{"formula": "monoclinic HfO2", "sg": "P21/c", "case": "Mn on Hf's site, charge -1, spin 2, about C1 symmetry, nucleus: Hf with 7 O at 2.04 to 2.25 Å, 3.1 Å from the atom with the most spin", "xc": "HSE06", "remark": "hardly checked against measurements for such a metal; the isotropic part lacks core polarization", "principal ¹⁷⁷Hf hyperfine value (smallest in size) [MHz]": 4.31, "principal ¹⁷⁷Hf hyperfine value (middle in size) [MHz]": 4.72, "principal ¹⁷⁷Hf hyperfine value (largest in size) [MHz]": 5.39}